Calculated properties

Al grown pseudomorphically on the clean (100) surface of cubic TaN (2 ML coverage) was studied in r2SCAN+rVV10 (remark: includes a change of the substrate itself; a soft, vacancy-free slab, unlike the real crystal), where its net atomic charge from Bader analysis, per first-layer atom equals 0.53 e.